Simulation summary

When orthorhombic ThFe2SiC (Cmcm, #63) (double counting: fixed, bands: pbesol, kelvin: 600) is calculated with PBEsol+DMFT at 600 K with a fixed double counting, paramagnetic, the PM-state E_gap (DMFT) is 0.0 eV, the mass enhancement m*/m from DFT+DMFT is 1.80, the DMFT-calculated electronic heat capacity coefficient per f.u. is 24.5 mJ/(mol K²), the largest dynamically screened local magnetic moment along a single axis in the paramagnetic phase (DMFT) is 0.70 μB and the maximum instantaneous local moment along a single axis (DMFT) is 1.93 μB.
We ran r2SCAN on a (021)-oriented surface of orthorhombic TlNiO3 (Pnma, #62) and found that its work function Φ is 5.98 eV.